Computed values

tetragonal CeAgSb2 (P4/nmm, #129) by r2SCAN+rVV10 → interband imaginary permittivity ε″ at 3 eV 14, interband imaginary permittivity ε″ at 5 eV 8.1
cubic YGaF6 (Fm-3m, #225) by r2SCAN → electron effective mass m_n* (density of states) 0.61 m0, N_c at 300 K 1.2e+19 per cm³, gap to the next-higher conduction band 1.56 eV, effective mass of holes 4.5 m0, DOS effective mass m*_DOS (holes) 19 m0, effective density of states in the valence band at 300 K 2.1e+21 per cm³
C12H15Cl2NO2S (Cc) by r2SCAN+rVV10 → effective mass of holes at 17° to the a-axis 9.6 m0, m_h* (∥ b) 9.6 m0
hexagonal BaCu (P63/mmc, #194) by r2SCAN+rVV10 → spectral width of the hyperbolic regime 0.00 eV, avg. Im ε_inter for λ from 800 to 2500 nm 27
orthorhombic CuCoIrS4 (Imma, #74) by r2SCAN → bare plasma frequency ω_pl 1.77 eV, root-mean-square Fermi velocity 1.77 ×10⁵ m/s, product of electrical resistivity ρ and carrier mean free path λ 30.3 ×10⁻¹⁶ Ω m², ħω_p,min 1.42 eV, maximum plasma energy ħω_p 2.04 eV, resistivity–mean free path product along the best axis 23.7 ×10⁻¹⁶ Ω m²
orthorhombic Rh13Pt3 (Amm2, #38) by r2SCAN → density of states at the Fermi level with spin-orbit coupling 1.32 per eV per atom, E_coh (SOC) 5.25 eV atom⁻¹
TlCdO(AsO4) (C2/c) by r2SCAN → mean Tl Bader volume 15.7 Å3, mean Cd Bader volume 15.8 Å3, mean As Bader volume 8.0 Å3, mean O Bader volume 14.5 Å3
Rb2SnBr4 (Cmmm) by r2SCAN+rVV10 → m_e* along c 0.31 m0, a-axis electron effective mass 4.6 m0, effective mass of electrons along the crystallographic b axis 14 m0
Sr3Pd4Ge4 (Immm) by r2SCAN → Sr 4d partial density of states at the Fermi level per eV per Sr atom 0.34, Pd 4d partial density of states at the Fermi level per eV per Pd atom 0.26, Ge 4s partial density of states at the Fermi level per eV per Ge atom 0.029, Ge 4p partial density of states at the Fermi level per eV per Ge atom 0.56
Mg6ZnCoO8 (P4/mmm) by r2SCAN+U → modulus of the cobalt nuclear quadrupole coupling e²Qq/h 110 MHz, Co NQR frequency ν_NQR (highest line) 23.5 MHz
Sr2CuAu2 (Immm) by r2SCAN → nearest-neighbour bond length d(Cu–Au) 2.66 Å, nearest-neighbour bond length d(Sr–Au) 3.21 Å
tetragonal FeRh4Zn2Sn (P4/mmm, #123) by r2SCAN → saturation magnetisation μ_0M_s 0.47 T, spin polarisation P(E_F) -18 %
MoPd2Si3 (Pmc21) by r2SCAN → interband imaginary permittivity ε″ at 3 eV 16, interband imaginary permittivity ε″ at 5 eV 14
SrY2Si3O10 (P21/m) by r2SCAN → dE_g/dP 50.7 meV/GPa, calculated slope of E_g versus the natural logarithm of volume -4.62 eV, calculated hydrostatic deformation potential of the lowest direct gap (dE/d ln V) -4.46 eV, inverse volume compressibility 91.2 GPa
hexagonal Y10PdAl3 (P63/mmc, #194) by r2SCAN → density of states at the Fermi level 0.77 per eV per atom
orthorhombic BaIr4Ge6 (Fmm2, #42) by r2SCAN → intensity reflection coefficient at 450 nm 48 %, intensity reflection coefficient at 550 nm 47 %, intensity reflection coefficient at 633 nm 47 %, intensity reflection coefficient at 650 nm 46 %